optB86b-vdW on r²SCAN geometries run on NiSi in Pnma, Pd migration by the vacancy mechanism, on Si's site, paired with a vacancy of Si, axes b < a < c, rich limits set by the pure elements or spontaneous vacancies, ignoring other compounds (remark: the same calculation in r2SCAN missed its lab check; may not be converged with the cell's size; an upper bound; diffusion in real samples may be far faster) finished: diffusion activation energy at the equilibrium vacancy concentration under Ni-rich conditions = 2.05 eV, diffusion activation energy at the equilibrium vacancy concentration under Si-rich conditions = 3.03 eV
RPBE on r²SCAN geometries run on tetragonal Ti2CN in I41/amd, vacancy-mediated Ti self-diffusion, an ordered alloy, self-diffusion (remark: the same calculation in r2SCAN missed its lab check; diffusion in real samples may be far faster) finished: activation energy of diffusion with equilibrium vacancies, referenced to bulk Ti = 9.46 eV
PBEsol on r²SCAN geometries run on trigonal tantalum heminitride in P-31m, Li diffusing by the vacancy mechanism, on Ta's site, paired with a vacancy of Ta, rich limits set by the pure elements or spontaneous vacancies, ignoring other compounds (remark: the same calculation in r2SCAN missed its lab check; diffusion in real samples may be far faster) finished: diffusion activation energy at the equilibrium vacancy concentration under Ta-rich conditions = 6.07 eV, diffusion activation energy at the equilibrium vacancy concentration under N-rich conditions = 4.48 eV
RPBE on r²SCAN geometries run on CuAl2 in I4/mcm, Al migration by the vacancy mechanism, self-diffusion, rich limits set by the pure elements or spontaneous vacancies, ignoring other compounds (remark: the same calculation in r2SCAN missed its lab check; diffusion in real samples may be far faster) finished: diffusion activation energy at the equilibrium vacancy concentration under Cu-rich conditions = 1.61 eV, diffusion activation energy at the equilibrium vacancy concentration under Al-rich conditions = 1.83 eV
optB86b-vdW on r²SCAN geometries run on trigonal ditantalum carbide in P-3m1, Mo diffusing by the vacancy mechanism, on Ta's site, paired with a vacancy of Ta, rich limits set by the pure elements or spontaneous vacancies, ignoring other compounds (remark: the same calculation in r2SCAN missed its lab check; diffusion in real samples may be far faster) finished: diffusion activation energy at the equilibrium vacancy concentration under Ta-rich conditions = 8.53 eV, diffusion activation energy at the equilibrium vacancy concentration under C-rich conditions = 7.54 eV
RPBE on r²SCAN geometries run on hexagonal pentatitanium trisilicide in P63/mcm, Li diffusing by the vacancy mechanism, on Ti's site, paired with a vacancy of Ti, rich limits set by the pure elements or spontaneous vacancies, ignoring other compounds (remark: the same calculation in r2SCAN missed its lab check; diffusion in real samples may be far faster) finished: diffusion activation energy at the equilibrium vacancy concentration under Ti-rich conditions = 4.99 eV, diffusion activation energy at the equilibrium vacancy concentration under Si-rich conditions = 3.79 eV
DFT-r2SCAN run on Mo2C in Pbcn, Cu migration by the vacancy mechanism, on Mo's site, paired with a vacancy of Mo, axes a < c < b, rich limits set by the pure elements or spontaneous vacancies, ignoring other compounds (remark: this method missed its lab check; diffusion in real samples may be far faster) finished: diffusion activation energy at the equilibrium vacancy concentration under Mo-rich conditions = 5.03 eV, diffusion activation energy at the equilibrium vacancy concentration under C-rich conditions = 4.78 eV
optB86b-vdW on r²SCAN geometries run on trigonal niobium subnitride in P-31m, Ag diffusing by the vacancy mechanism, on Nb's site, paired with a vacancy of Nb, rich limits set by the pure elements or spontaneous vacancies, ignoring other compounds (remark: the same calculation in r2SCAN missed its lab check; diffusion in real samples may be far faster) finished: diffusion activation energy at the equilibrium vacancy concentration under Nb-rich conditions = 6.05 eV, diffusion activation energy at the equilibrium vacancy concentration under N-rich conditions = 4.47 eV